Compound  Symmetry  Case  Functional  Remark  Result  experimental value
La2PdCu3As4  C222  Li substituting for Cu (4-fold site), 1 in 9  r2SCAN meta-GGA  -  c 9.864 Å; average nearest-neighbor distance at the 4-coordinate dopant site 2.621 Å; volume change per atom 0.405 %  -
V$_{7}$Co  I4/mmm, no. 139  -  GGA-PBEsol  -  K$_{0}$ 211 GPa  -
LaRh$_{2}$Pt$_{3}$  Cmmm, no. 65  -  r2SCAN meta-GGA  -  K$_{0}$ 191 GPa  -
CaCuBi  -  slab model of the (110) surface, thickness of about 9 Å, with substitution of the outermost Ca by Mg  HSE06 hybrid DFT  -  computed E$_{g}$ (direct) 0.251 eV  -
YScTe  P4/nmm  -  PET-OMat-S (machine-learned potential)  -  elastic modulus C$_{44}$ 37.56 GPa; Hill-averaged Poisson ratio 0.297; speed of sound (longitudinal, polycrystalline) 4.410 km/s; polycrystalline transverse sound velocity 2.372 km/s; elastic-constant Debye temperature T$_{D}$ 268.9 K  -
CaPtGa$_{2}$  Cmcm, no. 63  -  BEEF-vdW  -  computed band gap 0.00 eV  -
Cr$_{4}$Al(110) slab  I4/m, no. 87  13.6 Å slab  HSE03  -  computed band gap 0.00 eV  -
Au6Cu7  R-3m  (10-11) surface, 12.6 Å film  BEEF-vdW  doubtful: it includes the strain energy of another functional's geometry  surface energy γ 0.97 J m⁻²  -
scheelite-type SrCrO$_{4}$  -  -  GGA-PBEsol  -  formation enthalpy -2.44 eV/atom  SrCrO4 (monoclinic, P21/c): formation enthalpy -1435 kJ/mol
HgTeCl  P-1  sheet, 1 layer  r2SCAN+D3(BJ)+SOC  -  cleaving energy 0.40 J m⁻²  -
LaHfNbN$_{3}$  P2$_{1}$/m, no. 11  neutral vacancy on the La sublattice, 24 atoms per supercell, pure elements as reference  r2SCAN+SOC  doubtful: it includes the strain energy of another functional's geometry  formation enthalpy 4.07 eV  -
WCrO$_{4}$  Cmmm, no. 65  substitutional Mo impurity at the W site, 1/4 substitution  HSE06 hybrid DFT  not the ground state; doubtful: the cells may be in different spin or electronic states, so their differences needn't come from the stated change  substitution energy E$_{sub}$ -0.30 eV  -